{"formula": "ZrAuIn", "sg": "F-43m", "xc": "HSEsol", "magnetic moment per atom [μB per atom]": 0.00}
{"formula": "BeAlSiO3N", "sg": "P21/m", "xc": "DFT-r2SCAN", "magnetic moment per atom [μB per atom]": 0.00}
{"formula": "MgZn4Se5", "sg": "P3m1", "xc": "DFT-HSE06", "magnetic moment per atom [μB per atom]": 0.00}
{"formula": "Be4MoO7", "sg": "F-43m", "xc": "DFT-r2SCAN", "magnetic moment per atom [μB per atom]": 0.00}
{"formula": "Cu6ThO8", "sg": "Fm-3m", "xc": "r²SCAN+U", "magnetic moment per atom [μB per atom]": 0.00}
{"formula": "Li9O4", "sg": "P-31m", "xc": "DFT-r2SCAN", "magnetic moment per atom [μB per atom]": 0.00}
{"formula": "CaTc2Zn3", "sg": "P6/mmm", "xc": "DFT-PBEsol", "magnetic moment per atom [μB per atom]": 0.00}
{"formula": "Hf6C3N4", "sg": "R3", "xc": "DFT-r2SCAN", "magnetic moment per atom [μB per atom]": 0.00}
{"formula": "CAsOF7", "sg": "Cm", "xc": "r²SCAN+D4", "magnetic moment per atom [μB per atom]": 0.00}
{"formula": "Ga3N2O2F11", "sg": "C2/m", "xc": "r²SCAN+rVV10", "magnetic moment per atom [μB per atom]": 0.00}
{"formula": "potassium-intercalated graphite (KC8)", "xc": "DFT-r2SCAN", "magnetic moment per atom [μB per atom]": 0.00}
{"formula": "Pb2Mn3O8", "sg": "P213", "xc": "DFT-r2SCAN", "remark": "the magnetic order is undecided", "magnetic moment per atom [μB per atom]": 0.00}
{"formula": "HfGe2N4", "sg": "R-3m", "xc": "HSE06+D3", "magnetic moment per atom [μB per atom]": 0.00}
{"formula": "Lu5YN4", "sg": "P-3m1", "xc": "DFT-r2SCAN", "remark": "the magnetic order is undecided", "magnetic moment per atom [μB per atom]": 0.11}
{"formula": "PdPtS3", "sg": "P-1", "xc": "r²SCAN+rVV10", "magnetic moment per atom [μB per atom]": 0.00}
{"formula": "Ge2Si", "sg": "P42/ncm", "xc": "r²SCANh", "magnetic moment per atom [μB per atom]": 0.00}
{"formula": "K2Mg2(SO4)3", "sg": "P213", "xc": "DFT-HSE06", "magnetic moment per atom [μB per atom]": 0.00}
{"formula": "Ba2LaAg5Se6", "sg": "C2/m", "xc": "r²SCAN+rVV10", "magnetic moment per atom [μB per atom]": 0.00}
{"formula": "Sc3O4", "sg": "Cmcm", "xc": "DFT-r2SCAN", "magnetic moment per atom [μB per atom]": 0.00}
{"formula": "L12 TaIr3", "sg": "Pm-3m", "xc": "DFT-r2SCAN", "magnetic moment per atom [μB per atom]": 0.00}
{"formula": "PtGeTe", "sg": "P213", "xc": "r²SCAN+rVV10", "magnetic moment per atom [μB per atom]": 0.00}
{"formula": "Na2InIrS4", "sg": "P2/m", "xc": "DFT-r2SCAN", "magnetic moment per atom [μB per atom]": 0.00}
{"formula": "SrLa2C6", "sg": "P21", "xc": "DFT-r2SCAN", "magnetic moment per atom [μB per atom]": 0.00}
{"formula": "TaV4C5", "sg": "I4/m", "xc": "DFT-r2SCAN", "magnetic moment per atom [μB per atom]": 0.00}